DFT results

HoSI (Pmmn, No. 59) by r²SCAN+rVV10 → Pugh's ratio B/G 1.42, longitudinal sound velocity vL 2.85 km s⁻¹, S-wave velocity VS 1.72 km s⁻¹, mean sound speed 1.90 km s⁻¹, Debye temperature 176 K, minimum lattice thermal conductivity 0.34 W/(m K)
In₂MgSr₃ (Cmmm, No. 65) by DFT (r2SCAN) → absolute value of the nuclear quadrupole coupling constant of indium 55.5 MHz, highest-frequency In NQR line 9.09 MHz